crystal & system & functional & remark & formed Sn-O bond length in the final state (FS) [angstrom] \\
\hline
hydroxylated rutile-phase SnO$_{2}$(110) bearing 4.7 terminal and 4.7 bridging OH groups per nm² & reaction O-H* + O-SnMe3* → (O)2SnMe2* + CH4 (later ligand exchange; following O-H* + SnMe4 → O-SnMe3* + CH4; the grafted Sn is bonded to one O of the surface), slab model with a 1.29 nm² lateral cell & r2SCAN+rVV10 & sensitive to the slab's thickness & 1.96 \\